HSE06 ΔSCF on r2SCAN+rVV10 geometries gives a Ga atom (in C2H6GaO; bonded to C and O, and to 2 O of the surface) of the adsorbed product of the step O-GaEt2* + H2O → O-GaEt(OH)* + C2H6 (earlier: GaEt3 binds at O-H and loses Et as C2H6) on a-InGaZnO4 functionalized with OH at 6.9 groups/nm² (surface coverage 0.86 nm⁻²) (remark: its lab check passed, but had no case like this; one small patch, and a learned potential made the glass; the surface is metastable, as it has a lower form; the product may have lower forms) a core-level Ga 2p3/2 binding-energy shift (relative to the substrate's own line) of 0.59 eV.
rev-vdW-DF2//r2SCAN+rVV10 predicts that the reaction MoCl5 → MoCl4* + Cl* at a full inhibitor layer of butylsilane (bound by SiH3(nBu) + H* → SiC4H11* + H2; 2.7 per nm²) on amorphous Al2O3 with 7.2 OH per 100 Å² of surface (simulation cell cross-section 1.11 nm²) (remark: not checked against measurements; an unconfirmed saddle; one patch of a glass that a learned potential made; the slab has a lower form) has a transition-state energy (relative to the separated reactants) of 0.04 eV, an activation barrier (from the adsorbed state) of 0.91 eV and a shift of the transition-state energy by the inhibitor (inhibited less uninhibited surface, each at its best site) of 1.45 eV.
ωB97M-V//ωB97X-D3(BJ) predicts that gaseous SiCl(OH) (name: chloro(hydroxo)silicon) has a ground-state spin multiplicity of 1.
DFT (PBEsol) gives tetragonal (P42/nmc) ZrO2 with Zn on 6.25% of the cation sites and compensating vacancies on 3.12% of the O sites (stress-free, one quasi-random Zr30Zn2O62 cell) (remark: the same calculation in r2SCAN+rVV10 missed its lab check) a mean static permittivity (at fixed strain) of 43.0, a lowest principal static permittivity (at fixed strain) of 21.8, a middle principal static permittivity (at fixed strain) of 51.5 and a highest principal static permittivity (at fixed strain) of 55.7.
r2SCAN+rVV10 predicts that wurtzite ZnS, 180° domain wall, (10-10) wall plane (IDB*, zigzag orientation, biaxial strain ε = +2% in the plane normal to [0001]) (remark: not checked against measurements; small changes of the gap are unreliable) has a calculated band gap (of a single domain, on the supercell's k-mesh) of 2.67 eV, a calculated band gap (with the walls, on the supercell's k-mesh) of 2.65 eV, a valence band edge relative to a single domain's of 0.03 eV and a conduction band edge relative to a single domain's of 0.01 eV.
ωB97M-V//ωB97X-D3(BJ) gives the gas-phase dissociation GaCl2(NMe3)⁻ → GaCl2⁻ + NMe3 (remark: not checked against measurements) a dissociation energy at 0 K of 0.40 eV.
HSE06 ΔSCF on r2SCAN+rVV10 geometries gives a surface Cl atom (bonded to O of the adsorbate; 0.3 Å above the adsorbate-free surface's top heavy atom) beside reacted atomic O (turned into ClO (with Cl from the slab, on Si)) on α-cristobalite SiO2(101) with 4.9 Cl per nm² (coverage 0.61 per nm²) (remark: its lab check passed, but had no case like this; other products may be lower; less sure, as electrons probably drifted into a level that the hole pulls down) a core-level Cl 2p3/2 binding energy (from the vacuum level of the adsorbate-free surface, calibrated to one measured line) of 207.24 eV.
RPBE-D3//r2SCAN+rVV10 predicts that NMe3 adsorbed on Si0.5Ge0.5(100)-(2×1), with one H on each dimer atom (adsorbed as the whole molecule, 0.82 per square nanometre) (remark: not checked against measurements; one random arrangement of the alloy) has an adsorption energy (negative if bound) of -0.29 eV.
DFT (PBEsol) gives wurtzite AlN with B on 16.7% of the cation sites (stress-free, one quasi-random Al40B8N48 cell, single domain) (remark: the same calculation in r2SCAN+rVV10 missed its lab check) a piezoelectric constant d33 of 4.9 pm/V, a piezoelectric constant d31 of -2.0 pm/V, a piezoelectric constant d15 of -1.8 pm/V and a piezoelectric constant d33,f of a clamped film (along c) of 3.61 pm/V.
ωB97M-V//ωB97X-D3(BJ) gives the gas-phase dissociation NbF⁻ → Nb + F⁻ (remark: not checked against measurements; a ground state's spin is unsure) a dissociation energy at 0 K of 3.46 eV.
DFT (r2SCAN) predicts that an O atom (bonded to 1 In and 2 Zn; to 2 In and 2 Zn without the defect; 2.71 Å from the defect) at an O vacancy holding one H (charge -1; as H on metal; the missing O was bonded to 3 In and 1 Zn; nearest metals In at 1.9 Å, In at 2.2 Å, In at 2.2 Å, In at 2.4 Å and Zn at 2.9 Å) in amorphous In-Ga-Zn-O (In:Ga:Zn = 4:2:3) (remark: not checked against measurements; a learned potential made the glass; it may ionize in a larger cell; metals trap two of the electrons, and in HSE06 such forms are almost never as stable as charge +1; without the cell's charged background, about 0.2 eV higher per unit of positive charge; with the core hole its sign may differ) has an initial-state O 1s binding-energy shift (relative to its element's mean in the defect-free film) of -0.84 eV and an initial-state O 1s binding-energy shift (relative to the same atom without the defect) of -0.31 eV.
HSE06 on r2SCAN geometries gives a Ga atom (bonded to 4 O; 2.98 Å from the defect) at interstitial H (charge +1; as a hydroxyl; nearest metals Ga at 2.4 Å, In at 2.7 Å, Ga at 3.0 Å, Ga at 3.0 Å and In at 3.1 Å) in amorphous In-Ga mixed oxide with a molar In-to-Ga ratio of 1:1 (remark: such values missed their lab check; a learned potential made the glass) a quadrupole coupling C_Q of ⁷¹Ga of 23.6 MHz.
DFT (r2SCAN) predicts that the fluorine-carbon pair (F_i–C_Ge) in diamond-cubic Ge (-1 charge state, lattice parameters fixed at experimental values) (remark: such values missed their lab check; one k-point can split like atoms by about 0.3 eV) has an initial-state Ge 2p binding-energy shift from the perfect crystal (one atom 4.3 Å from the defect's centre) of -0.26 eV and an initial-state Ge 2p binding-energy shift from the perfect crystal (mean over 2 atoms 4.9 Å from the defect's centre) of -0.12 eV.
B2GP-PLYP-D3(BJ)//ωB97X-D3(BJ) gives the gas-phase dissociative ionization e⁻ + PH2(vinyl) → PH(vinyl) + H⁺ + 2 e⁻ (remark: not checked against measurements) a thermochemical threshold energy at 0 K of 16.74 eV.
non-spin-polarized r2SCAN+rVV10//rev-vdW-DF2 in VASP predicts that the reaction CH3CCH* → CH3CC* + H* on NbSi2(10-12) (remark: the same calculation in rev-vdW-DF2 missed its lab check; these minima needn't be the lowest) has a forward barrier from the local minimum just before the transition state of 0.956 eV and a reverse barrier from the local minimum just after the transition state of 0.492 eV.
one-shot HSE06 on r2SCAN+rVV10 orbitals and geometries gives an unsupported 5-cation-layer HfO2 (-111) slab cleaved from the monoclinic P21/c phase (O → 2 F substitution, 4 per 44 Å² on each side) (remark: this method missed its lab check; the k-mesh can miss a band edge) an ionisation energy (from the bulk band edge, mean of both faces) of 10.70 eV.
HSE06 on r2SCAN geometries gives a Ga atom (bonded to 5 O; to 4 O without the defect; 3.78 Å from the defect) at an O vacancy (charge 0; the missing O was bonded to 1 Ga and 3 Zn; nearest metals Zn at 1.5 Å, Ga at 1.7 Å, Zn at 1.8 Å, Zn at 2.5 Å and Ga at 3.3 Å) in amorphous Ga-Zn mixed oxide with a molar Ga-to-Zn ratio of 1:1 (remark: such values missed their lab check; a learned potential made the glass) a quadrupole coupling C_Q of ⁷¹Ga of -27.4 MHz.
DFT (r2SCAN) predicts that a single Al vacancy on Al2Lu(100) (C15 phase, Lu termination) (ideal surface with the energetically preferred termination) (remark: not checked against measurements; its lowest form is Lu vacancy plus Lu on Al's site; uses lower magnetic states in which it wasn't relaxed; this ideal face wouldn't be stable in equilibrium) has a Vineyard attempt frequency (along the slower of two perpendicular surface axes) of 170 THz and a magnitude of the saddle's imaginary frequency (along the slower of two perpendicular surface axes) of 2.1 THz.
CCSD(T)//ωB97X-D3(BJ) predicts that the gas-phase dissociative ionization e⁻ + SiH2(NEt2) → SiH2 + NEt2⁺ (rearranged) + 2 e⁻ (remark: not checked against measurements) has a thermochemical threshold energy at 0 K of 8.05 eV.
a mean-field microkinetic model on r2SCAN+rVV10//rev-vdW-DF2 (worse than guessing on published processes) predicts that CoH(PF3)4/AlCl3/H2 thermal ALD of CoAl (dosed in that order) on Al/Co-terminated CoAl(110) (doses: 10 Pa for 2 s then 100 Pa for 10 s then 100 Pa for 10 s, with 5 s purges) (remark: this model missed its lab check; growth from the precursor alone may be false; the slab's lower magnetic state isn't used; no growth of CoAl, with solid Co2P favoured; that may be false, as this functional puts deposition too far uphill; not yet steady) has a net Al growth per cycle (200 °C) of -0.0055 atoms/nm², a net Co growth per cycle (200 °C) of 0.00 atoms/nm², a net Al growth per cycle (300 °C) of -0.014 atoms/nm², a net Co growth per cycle (300 °C) of 0.0072 atoms/nm², a net Al growth per cycle (400 °C) of -0.013 atoms/nm² and a net Co growth per cycle (400 °C) of 0.023 atoms/nm².
PBE0-D3(BJ)//ωB97X-D3(BJ) gives dissociative electron capture by gaseous OsS3 to give OsS2 + S⁻ (remark: not checked against measurements) a thermochemical threshold energy at 0 K of 2.78 eV.
rev-vdW-DF2 predicts that single Ga vacancy in a freestanding GaTe monolayer (remark: such values missed their lab check) has a transition level above valence band (-1/-2) of 2.12 eV, a transition level below conduction band (-1/-2) of -0.66 eV and a transition level relative to the vacuum level (-1/-2) of -3.38 eV.
binary-encounter-Bethe (BEB) theory on Hartree-Fock orbitals with an ωB97M-V threshold gives gaseous VF (name: vanadium monofluoride) (remark: not checked against measurements; Hartree-Fock's electronic state may differ from DFT's) a total electron-impact ionization cross section at 50 eV of 4.55 Å², a total electron-impact ionization cross section at 70 eV of 4.80 Å², a total electron-impact ionization cross section at 100 eV of 4.79 Å², a total electron-impact ionization cross section at 200 eV of 4.10 Å², a total electron-impact ionization cross section at 500 eV of 2.62 Å² and a total electron-impact ionization cross section at 1000 eV of 1.66 Å².
DFT-LDA predicts that antipolar orthorhombic (Pbca) Hf0.5Zr0.5O2 with Al on 6.25% of the cation sites, compensating vacancies on 1.56% of the O sites and uncompensated vacancies on 1.56% of the O sites (stress-free, one quasi-random Hf15Zr15Al2O62 cell) (remark: not checked against measurements) has an energy relative to the polar Pca21 phase of 6.8 meV per formula unit.